Formula & Space group & System & Method & Result \\
\hline
ordered Cd0.5Zn0.5Se0.75Te0.25 & Cm & biaxial ε∥ = -3%, (001) plane & GGA-PBEsol & energy relative to the unstrained cell 11.28 meV/atom; mean in-plane stress, positive in tension -2.267 GPa \\
Pb2K & Fd-3m & - & SevenNet-0 (machine-learned potential) & lowest optical phonon at the zone centre (negative if imaginary) -27.13 cm⁻¹ \\
Hf2ZrTiS8 & P2/m & +3.38% shear strain between [010] and [001] & PBE+D3(BJ) & theoretical band gap 0.31 eV \\
Al3Zr3C5 & P63/mmc & biaxial ε∥ = +2%, (0001) plane & GGA-PBEsol & density of states within about 0.4 eV of the Fermi level 0.100 states/eV per atom; energy relative to the unstrained cell 14.10 meV/atom; mean in-plane stress, positive in tension 9.079 GPa \\
NbW3Ta2 & Cmm2 & - & optB88-vdW & volume 17.0 Å³ per atom \\
Al3As2Sb & P3m1 & -0.75% uniaxial deformation along [0001] & r2SCAN+D3(BJ) & energy relative to the unstrained cell 0.550 meV/atom; uniaxial stress, positive in tension -0.951 GPa \\
ordered Sn0.5Ge0.5Te & C2/m & C2/m atomic arrangement & HSE & theoretical band gap 0.42 eV \\
tetragonal InLiO2 & - & biaxial ε∥ = +1.2%, (001) plane & GGA-PBE & volume 11.4 Å³ per atom \\